First-principles data

compound & symmetry & method & result \\
\hline
TlICl & I4/mmm & r²SCAN+rVV10 & nearest neighbours (I–I) 2.75 Å; nearest neighbours (Tl–Cl) 3.04 Å \\
lanthanum yttrium rhodium oxide La2YRhO6 & P2_1/c & r²SCAN & field gradient Vzz (La) -12.8 ×10²¹ V/m²; field gradient's asymmetry (La) 0.32; quadrupole coupling size (La) 63.5 MHz; highest NQR line (La) 13.5 MHz; field gradient Vzz (Y) 1.42 ×10²¹ V/m²; field gradient's asymmetry (Y) 0.48 \\
C12H12Cl3FN4O3S & P1 & r²SCAN+rVV10 & electrons per atom (filled shells, F 2p) 5.3; band centre from the valence band top (filled shells, F 2p) -4.99 eV \\
La4Zr3O12 & P-1 & r²SCAN & elastic constant (C45) 7.7 GPa; elastic constant (C46) 2.5 GPa; elastic constant (C56) 6.8 GPa \\
intermetallic LaYRhZn & F-43m & r²SCAN & energy of formation -0.52 eV/atom \\
Nb4InB2As & P-6m2 & r²SCAN & field gradient Vzz (In) -21.3 ×10²¹ V/m²; field gradient's asymmetry (In) 0.00; quadrupole coupling size (In) 397 MHz; highest NQR line (In) 66.2 MHz; field gradient Vzz (B) 0.04 ×10²¹ V/m²; field gradient Vzz (As) -3.54 ×10²¹ V/m² \\
rubidium plutonium niobium oxide RbPuNbO6 & C2 & r²SCAN & energy above hull 69 meV/atom; cohesive energy 5.72 eV/atom; density 5.08 g/cm³; formation energy with spin-orbit coupling -2.713 eV/atom \\
barium indium molybdenum oxide Ba2InMoO6 & I4/mmm & r²SCAN+U & quadrupole coupling size (In) 88.0 MHz; highest NQR line (In) 14.7 MHz; field gradient Vzz (Mo) 5.76 ×10²¹ V/m²; field gradient's asymmetry (Mo) 0.00; quadrupole coupling size (Mo) 3.06 MHz; highest NQR line (Mo) 0.919 MHz \\
intermetallic Tb2Ni2Al & Immm & r²SCAN & unscreened plasma energy of free electrons 3.89 eV; least unscreened plasma energy over polarisations 2.89 eV; lowest plasmon 14.39 eV; plasmonic quality −ε1/ε2 at 633 nm 0.07; sunlight absorbed by an opaque piece 39 %; daylight through a 10 nm film 24 % \\
strontium nickel ruthenium oxide SrNiRuO6 & C2 & r²SCAN+U shifted to the HSE06 gap & theoretical onset above band gap 0.04 eV; onset of direct absorption at 10 per μm 1.50 eV; direct absorption at 589 nm 4.3 per μm; efficiency of an ideal solar cell 0.5 μm thick by direct absorption 29.6 % \\
Cu2Au8Sn & Cmmm & r²SCAN & states at the Fermi level 0.29 per eV per atom \\
Ca2Au4ZnGe3 & P-4m2 & r²SCAN & electrons per atom (filled shells, Ge 4p) 3.4; band centre from the Fermi level (filled shells, Ge 4p) -3.37 eV \\